Computed values

Ag$_2$MgI$_4$ (I$\bar{4}$2m, #121) was studied in DD-RSH-CAM with spin-orbit coupling, where its calculated band gap E$_g$ equals 4.4 eV.

Within r2SCAN+rVV10, vacancy-ordered double perovskite Cs2SnCl6 (Fm-3m) is found to have a heat of formation of -1.9 eV per atom.

Within r2SCAN, SrCu$_2$Ge$_2$ (I4/mmm, #139) is found to have a ρ$_{calc}$ of 6.49 g/cm3, an energy above the convex hull of competing phases of -15 meV per atom, an atomization energy per atom of 3.87 eV per atom and a DOS at the Fermi level of 0.31 per eV per atom.

AgIn2Se3I (Cm) was studied in r2SCAN+rVV10, where its cell volume per atom equals 30 Å3/atom.

K2PtCl6-type Rb$_2$TiCl$_6$ was studied in r2SCAN+rVV10, where its net magnetization equals 0.0 μ_B/atom.

Rb$_2$TiBr$_6$ (Fm$\bar{3}$m, #225) was studied in r2SCAN+rVV10, where its heat of formation equals -1.7 eV per atom. Experimentally, it has a formation enthalpy of -1517 kJ/mol.

Within r2SCAN+rVV10, Ca₂AsBr (R3̄m) is found to have a ρ$_{calc}$ of 3.51 g/cm3 and an atomization energy per atom of 4.05 eV per atom.